{"compound": "AcFBrI", "system": "sheet", "method": "vdW-DF2", "remark": "doubtful", "ionization potential [eV]": 6.93}
{"compound": "IrSn", "space_group": "P-3m1", "system": "point defect Ni_Sn, 1 out of 18", "method": "HSE06", "remark": "doubtful", "ΔE_sub [eV]": 3.14}
{"compound": "MnNiSn", "space_group": "F-43m", "system": "(110) surface, 10.2 Å film", "method": "LDA", "calculated electronic band gap [eV]": 0.00}
{"compound": "Y6ScInN8", "space_group": "P2/m", "system": "P substituting for N (site 3 of 4), 1 in 16", "method": "optB88-vdW", "remark": "doubtful: it includes the strain energy of another functional's geometry", "ΔE_sub [eV]": 2.49}
{"compound": "Y5Rh2Pd", "space_group": "Fmmm", "system": "neutral Rh-on-Y antisite (9-fold site), 32-atom cell", "method": "r²SCAN", "density of states within about 0.4 eV of the Fermi energy [states/eV per atom]": 0.752}
{"compound": "CsMoTeO6", "space_group": "P312", "method": "r²SCAN", "formation energy per atom [eV/atom]": -1.68}
{"compound": "Mg2ScSn3", "space_group": "Cmmm", "system": "(010) surface plane, 21.4 Å thick", "method": "PBEsol", "electron work function [eV]": 3.85}
{"compound": "Tl2ZnSiTe4", "space_group": "I-42m", "system": "(100) surface, 12.5 Å film", "method": "vdW-DF2", "remark": "doubtful: it includes the strain energy of another functional's geometry", "E_surf [J/m²]": 0.21}
{"compound": "TiNb2B2", "space_group": "P4/mbm", "system": "(100) surface plane, 12.2 Å thick", "method": "r²SCAN", "E_surf [J/m²]": 3.13}
{"compound": "Sc3Hf2ZrN6", "space_group": "C2/m", "system": "(010) surface plane, 4.8 Å thick", "method": "HSE06", "density of states within about 0.2 eV of the Fermi energy [states/eV per atom]": 0.371}
{"compound": "La2CoPtGe4", "space_group": "Amm2", "system": "(010) surface plane, 6.4 Å thick", "method": "r²SCAN", "average nearest-neighbor distance ⟨d_NN⟩ [Å]": 2.556, "geometric slab thickness excluding atomic radii [Å]": 4.769, "shortest nearest-neighbor distance [Å]": 2.284}
{"compound": "FeCo3Ni8", "space_group": "P-31m", "system": "(10-10) surface plane, 7.4 Å thick", "method": "LDA", "remark": "doubtful: it includes the strain energy of another functional's geometry", "E_surf [J/m²]": 3.49}
{"compound": "MgCd2Te3", "space_group": "P3m1", "system": "Sb substituting for Te (site 5 of 6), 1 in 18", "method": "HSE06", "calculated largest gap near E_F [eV]": 1.723, "calculated occupied-unoccupied gap [eV]": 0.000}
{"compound": "YAlSi", "space_group": "I41md", "system": "(110) surface plane, 4.3 Å thick", "method": "HSEsol", "remark": "doubtful: it includes the strain energy of another functional's geometry", "E_surf [J/m²]": 1.31}
{"compound": "InGaSSe", "space_group": "Pmn21", "system": "neutral Ga-on-In antisite, 32-atom cell, from the pure elements", "method": "PBEsol", "energy of formation [eV]": 0.02}
{"compound": "InSn2Te3", "space_group": "P-3m1", "system": "(11-20) surface plane, 4.4 Å thick", "method": "r2SCAN+SOC", "density of states within about 0.2 eV of the Fermi energy [states/eV per atom]": 0.383}
{"compound": "CaLaYAg", "space_group": "P4mm", "system": "(110) surface plane, 10.2 Å thick", "method": "GAM", "remark": "doubtful: it includes the strain energy of another functional's geometry", "E_surf [J/m²]": 0.84}
{"compound": "Ta2ReS5Se", "space_group": "Cm", "system": "sheet, 2-layer stack", "method": "r2SCAN+D3(BJ)", "remark": "doubtful", "electron work function [eV]": 6.09}
{"compound": "stannite CZGS", "space_group": "I-42m", "system": "point defect Ni_Zn, 1 out of 4", "method": "r²SCAN", "lattice parameter a [Å]": 5.276, "length of lattice vector c [Å]": 10.54, "⟨d⟩ from the doped site to its 4 NNs [Å]": 2.247, "ΔV/V (per-atom volumes) [%]": -0.986}
{"compound": "Co4SnSb12", "space_group": "Im-3", "system": "point defect Fe_Co, 1 out of 8", "method": "r²SCAN", "remark": "doubtful: the cells may differ in a second way, such as a distortion that only some of them made, so their differences needn't come from the stated change", "lattice parameter a [Å]": 9.147, "⟨d⟩ from the doped site to its 6 NNs [Å]": 2.593, "ΔV/V (per-atom volumes) [%]": 0.281}
{"compound": "Hf3Ti3Al2", "space_group": "Pmmm", "system": "Sn substituting for Al, 1 in 8", "method": "PBEsol", "density of states within about 0.4 eV of the Fermi energy [states/eV per atom]": 1.022}
{"compound": "Cu3AsTe4", "space_group": "Pmn21", "system": "(010) surface, 14.3 Å film", "method": "HISS", "calculated electronic band gap [eV]": 0.00}
{"compound": "LaRh2P2", "space_group": "Cmme", "system": "Y substituting for La, 1 in 6", "method": "r2SCAN+SOC", "density of states within about 0.4 eV of the Fermi energy [states/eV per atom]": 0.488}
{"compound": "Ta2GeO6", "space_group": "Cc", "system": "point defect S_O (site 4 of 6), 1 out of 24", "method": "r²SCAN", "calculated largest gap near E_F [eV]": 2.499, "calculated occupied-unoccupied gap [eV]": 2.499}